Calculated properties

Compound; Functional; Remark; Hole barrier [eV]; expt.
1L Bi2Se3 on a TiN(110) electrode; r2SCAN+rVV10 with HSE06 band edges; "the sheet didn't stay whole; this method failed a lab check: a barrier's change between two contacts, against spectra"; 1.43; -
monolayer PbI2 on TiTe2; r2SCAN+rVV10 with HSE06 band edges; this method failed a lab check: a barrier's change between two contacts, against spectra; 1.81; -
a-Nb0.5Si0.5O1.37N0.59 gate dielectric on GaN; r2SCAN with hybrid band edges; a learned potential made the glass; 0.346; -
monolayer BiOCl on Au(111); r2SCAN+rVV10 with HSE06 band edges; this method failed a lab check: a barrier's change between two contacts, against spectra; 3.40; -
P6/mmm YbSi2(11-20) on R-3m Bi2Se3(0001); r2SCAN+rVV10 with HSE06 band edges; this method failed a lab check: a barrier's change between two metals on one substrate; 1.22; -
interface between Rh3Cu and a-ZrO2; r2SCAN with HSE06 band edges; "a learned potential made the glass; doubtful"; 3.33; -
MgMo on amorphous HfSiO4; r2SCAN with HSE06 band edges; "a learned potential made the glass; doubtful"; 5.04; -
Pt on amorphous HfO2; r2SCAN with HSE06 band edges; "a learned potential made the glass; doubtful"; 2.77; Pt on HfO2: Schottky barrier for holes = 2.8 eV (film, 298 K, insulator valence band top to Pt Fermi level, XPS valence band spectra)
interface between Be3Zr and a-HfO2; r2SCAN with HSE06 band edges; "a learned potential made the glass; doubtful"; 4.27; -
a-Ba2La2O5 gate dielectric on 4H-SiC; r2SCAN with hybrid band edges; a learned potential made the glass; 1.44; -
interface between Ba and a-ZrO2; r2SCAN with HSE06 band edges; "a learned potential made the glass; doubtful"; 4.32; -
interface between Sc3Hf and a-HfO2; r2SCAN with HSE06 band edges; "a learned potential made the glass; doubtful"; 4.56; -
W3Ti on amorphous ZrO2; r2SCAN with HSE06 band edges; "a learned potential made the glass; doubtful"; 4.06; -
Nb3Zr on amorphous ZrO2; r2SCAN with HSE06 band edges; "a learned potential made the glass; doubtful"; 4.14; -
interface between Tl3Ir and a-Al2O3; r2SCAN with HSE06 band edges; "a learned potential made the glass; doubtful"; 4.65; -
Fm-3m Au(110) on Pnma PbBi2S4(001); r2SCAN+rVV10 with HSE06 band edges; this method failed a lab check: a barrier's change between two metals on one substrate; 0.983; -
interface between RhTa and a-SiO2; r2SCAN with HSE06 band edges; "a learned potential made the glass; doubtful"; 5.02; -
interface between Mo3Lu and a-HfO2; r2SCAN with HSE06 band edges; "a learned potential made the glass; doubtful"; 4.37; -
interface between Ir3Zr and a-ZrO2; r2SCAN with HSE06 band edges; "a learned potential made the glass; doubtful"; 3.54; -
amorphous Sr0.8Mg0.2O1 on GaN; r2SCAN with hybrid band edges; a learned potential made the glass; 0.226; -
a-Si0.7Ta0.3O1.84N0.2 gate dielectric on 4H-SiC; r2SCAN with hybrid band edges; a learned potential made the glass; 1.72; -
a-Hf2Pr2O7 gate dielectric on GaN; r2SCAN with hybrid band edges; "a learned potential made the glass; 4f levels left out"; 0.715; -
CdRu on amorphous Al2O3; r2SCAN with HSE06 band edges; "a learned potential made the glass; doubtful"; 4.47; -
TiN(100)/Ge4As2Te7(0001) interface; r2SCAN+rVV10 with HSE06 band edges; this method failed a lab check: a barrier's change between two metals on one substrate; 0.297; -
interface between Ti3Mo and a-SiO2; r2SCAN with HSE06 band edges; "a learned potential made the glass; doubtful"; 5.37; -
interface between OsRe and a-HfO2; r2SCAN with HSE06 band edges; "a learned potential made the glass; doubtful"; 3.64; -
interface between Ta3Sb and a-HfO2; r2SCAN with HSE06 band edges; "a learned potential made the glass; doubtful"; 3.81; -
interface between AgPt and a-SiO2; r2SCAN with HSE06 band edges; "a learned potential made the glass; doubtful"; 5.16; -
interface between Mg3Hf and a-ZrO2; r2SCAN with HSE06 band edges; "a learned potential made the glass; doubtful"; 4.43; -
interface between Pt3Ta and a-ZrO2; r2SCAN with HSE06 band edges; "a learned potential made the glass; doubtful"; 3.33; -
Be3Ta on amorphous HfO2; r2SCAN with HSE06 band edges; "a learned potential made the glass; doubtful"; 4.26; -
interface between Co and a-ZrO2; r2SCAN with HSE06 band edges; "a learned potential made the glass; doubtful"; 3.54; -